{"formula": "Bi1 Pd8 Pt2(100) surface", "sg": "C2/m", "case": "slab thickness = 6.9 Å", "xc": "HSEsol", "calculated Eg [eV]": 0.0}
{"formula": "F6 Li2 Pt1(100) surface", "sg": "P42/mnm", "case": "slab thickness = 7.0 Å", "xc": "DFT (PBEsol)", "average nearest-neighbor distance [Å]": 1.890, "extent of the slab's atomic coordinates along the surface normal [Å]": 6.647, "shortest interatomic distance d_min [Å]": 1.730}
{"formula": "Lu2 O2 Se1", "sg": "P63/mmc", "case": "neutral Lu-site vacancy, periodic cell with 30 atoms", "xc": "r2SCAN+SOC", "calculated widest gap in the density of states around EF [eV]": 2.579, "calculated gap between the highest occupied and lowest unoccupied levels [eV]": 0.000}
{"formula": "Cr1 Rh2(001) surface", "sg": "I41/amd", "case": "slab thickness = 22.6 Å", "xc": "DFT (PBEsol)", "total magnetic moment per atom [μ_B/atom]": 0.5}
{"formula": "anti-ThCr2Si2-type Gd2BiO2(100) surface", "case": "slab thickness = 7.7 Å", "xc": "DFT (r2SCAN)", "remark": "doubtful", "N(E) within ~0.2 eV of EF [states/eV per atom]": 0.164, "spin polarization near the Fermi level [%]": 18.89}
{"formula": "Ba8 Hg1 O12 Zn3", "sg": "P1", "xc": "DFT (r2SCAN)", "volume [Å3/atom]": 18}
{"formula": "Ag1 Ir1 Mo1 W1", "case": "(001)-cut slab, around 10 Å in thickness, indices relative to the ordered structure's axes", "xc": "rev-vdW-DF2", "vacuum work function [eV]": 4.5}
{"formula": "Ca3Ga2O6", "sg": "I4/mmm", "case": "N substituting for O (2-fold site), 16.7% N", "xc": "DFT (r2SCAN)", "unit-cell parameter a [Å]": 3.778, "c-axis length [Å]": 19.19, "average distance from the dopant site to its nearest neighbor [Å]": 1.910, "relative variation of the volume per atom [%]": 1.872}
{"formula": "Br3 K1 Sr1", "sg": "Cmcm", "xc": "DD-PBE0", "calculated widest gap in the density of states around EF [eV]": 7.190, "calculated gap between the highest occupied and lowest unoccupied levels [eV]": 7.190}
{"formula": "La1 Pt1", "sg": "Cmcm", "xc": "DFT (PBEsol)", "N(E) within ~0.4 eV of EF [states/eV per atom]": 0.680}
{"formula": "Ir1 V9(100) surface", "sg": "C2/m", "case": "slab thickness = 18.0 Å", "xc": "DFT (PBEsol)", "average nearest-neighbor distance [Å]": 2.477, "extent of the slab's atomic coordinates along the surface normal [Å]": 16.59, "shortest interatomic distance d_min [Å]": 2.355}
{"formula": "Pt1 Sc1 Sn1", "sg": "P63mc", "xc": "MACE-MPA-0 (machine-learned potential)", "bulk elastic modulus [GPa]": 90}
{"formula": "Ti2PbN", "sg": "R-3m", "xc": "hybrid DFT (HSE06)", "calculated Eg [eV]": 0.0}
{"formula": "Au1 In1 Pd1 Y1", "sg": "F-43m", "case": "neutral Y antisite on the In site, periodic cell with 32 atoms", "xc": "DFT (r2SCAN)", "average nearest-neighbor outward relaxation at the defect site [Å]": -0.042, "largest host-atom relaxation distance [Å]": 0.078}
{"formula": "Ca6Zn5Ga", "sg": "Cmmm", "case": "(010) surface, 22.9 Å film", "xc": "DFT (PBEsol)", "calculated Eg [eV]": 0.0}
{"formula": "Ag1 Bi2 Li2 Sc1", "sg": "Cm", "xc": "DFT (PBEsol)", "remark": "doubtful: the average over energy may be far from the value at the Fermi level itself, and can even change the other way", "N(E) within ~0.4 eV of EF [states/eV per atom]": 0.299}